Computed values

## reaction Ru(C6H6)(chd)* → Ru(cyclo[CH2CHCHCHCHCH])(C6H6)* + H* on Ru(0001) precovered with 7.5 NH per nm², 1.59 nm² cell, chd: 1,3-cyclohexadiene
rev-vdW-DF2 results
remark: this method missed its lab check on clean surfaces' barriers; it binds differently on the clean surface
ΔΔE_TS (covered − clean, each vs. gas phase): 0.55 eV

## ZrSi2 (Cmcm), interstitial P
RPBE results
remark: not checked against measurements; a host atom left its site as it relaxed
formation energy relative to the most stable P site in the extreme Zr-rich limit, where a native defect has zero formation energy: 3.69 eV
formation energy relative to the most stable P site in the extreme Si-rich limit, where a native defect has zero formation energy: 2.23 eV
formation energy relative to the most stable P site, at the midpoint of the chemical potential range: 2.96 eV